Simulation summary

Task: estimate the DFT (r2SCAN) result for tetragonal P4Pd2Ra [I4/mmm, #139].
Answer: elastic shear modulus 29 GPa and Young's modulus 78 GPa

Q: What does r²SCAN+rVV10 give for orthorhombic AsTeZr [Immm, #71]?
A: The elastic shear modulus is 48 GPa and the Young's modulus is 117 GPa.

Q: What does r²SCAN+U give for monoclinic Li4Mn2O10Si3 [C2/c, #15]?
A: The elastic shear modulus is 45 GPa and the Young's modulus is 115 GPa.

Task: estimate the DFT (r2SCAN) result for Ba3Br4Cl2 [P1].
Answer: elastic shear modulus 13 GPa and Young's modulus 35 GPa

Task: estimate the r²SCAN+rVV10 result for tetragonal BeTe2Zn [I-42d, #122].
Answer: elastic shear modulus 33 GPa and Young's modulus 83 GPa

Task: estimate the DFT (r2SCAN) result for tetragonal AlCd2CuSe4 [I-42m, #121].
Answer: elastic shear modulus 21 GPa and Young's modulus 56 GPa

Task: estimate the DFT (r2SCAN) result for triclinic K3NS2O6·H2O [P-1, #2].
Answer: elastic shear modulus 13 GPa and Young's modulus 34 GPa

Q: What does DFT (r2SCAN) give for rhombohedral ClCsO3 [R3m, #160]?
A: The elastic shear modulus is 10 GPa and the Young's modulus is 25 GPa.